We ran r2SCAN+rVV10 shifted to the HSE06 gap on NaYIn2Br6 [R3] and found that its static index of refraction (electronic only) is 2.00, its optical dielectric constant is 3.99, its RI at 589 nm is 2.08, its Δn (long-wavelength limit) is 0.033, its 589 nm birefringence is 0.038 and its Abbe coefficient is 17.